First-principles data

| Crystal | Case | Method | Remark | QCC C_Q for In-115 [MHz] |
|---|---|---|---|---|
| InGaZnO4 in the amorphous phase | In atom (bonded to 5 O; 2.79 Å from the defect) at interstitial H (charge +1; as a hydroxyl; nearest metals Ga at 2.3 Å, In at 2.7 Å, In at 2.8 Å, Ga at 2.8 Å and In at 3.0 Å) | LAK on r²SCAN geometries | such values missed their lab check, which had only other elements; a learned potential made the glass | -134 |